Within r²SCAN, EuZnIO6 (P312) is found to have an electron occupation of the 5d subshell per europium atom of 1.1, a Eu 5d-band center vs. VBM (occupied states) of -3.42 eV, an electron occupation of the 4f subshell per europium atom of 6.2, a Eu 4f-band center vs. VBM (occupied states) of -1.11 eV, an electron occupation of the 3d subshell per zinc atom of 9.9 and a Zn 3d-band center vs. VBM (occupied states) of -4.13 eV. La3ScTe6 (Pnnm) was studied in HSE, where its calculated band gap E$_g$ equals 0.3 eV. Ga$_4$CuIr$_3$Sr$_2$ (No. 115) was studied in r²SCAN, where its imaginary part of the dielectric constant due to interband transitions at 0.5 eV equals 65, its imaginary part of the dielectric constant due to interband transitions at 0.75 eV equals 55, its imaginary part of the dielectric constant due to interband transitions at 1 eV equals 44, its imaginary part of the dielectric constant due to interband transitions at 1.25 eV equals 28, its imaginary part of the dielectric constant due to interband transitions at 1.5 eV equals 24 and its imaginary part of the dielectric constant due to interband transitions at 2 eV equals 17. Sn$_2$AuP (No. 166) was studied in r²SCAN, where its R(450 nm) equals 76 %, its R(550 nm) equals 72 %, its R(633 nm) equals 75 % and its R(650 nm) equals 75 %. PtPd$_5$Hf$_2$ (No. 55) was studied in r²SCAN, where its average QTAIM atomic volume of Hf equals 12.2 Å^3, its average QTAIM atomic volume of Pd equals 16.6 Å^3 and its average QTAIM atomic volume of Pt equals 19.1 Å^3. Within r2SCAN shifted to the HSE06 gap, K$_2$YCO$_7$P (No. 11) is found to have a photon energy hν at the 1 per micron onset of direct absorption of 7.01 eV, a calculated offset of the absorption onset above the band gap of 0.74 eV, a photon energy hν at the 10 per micron onset of direct absorption of 7.88 eV, a direct absorption coefficient at 589 nm of 0.00 per μm and an ideal solar cell efficiency η (thickness L = 0.5 μm, direct absorption) of 0.0 %. Cr$_7$Ta$_6$ (No. 166) was studied in r²SCAN, where its average Ta Bader charge equals 0.43 e and its average Cr Bader charge equals -0.37 e. Within r²SCAN, Ta$_3$Ge$_2$ (No. 127) is found to have a hyperbolic window width of 0.00 eV and an average interband contribution to Im(ε) in the 800–2500 nm range of 40.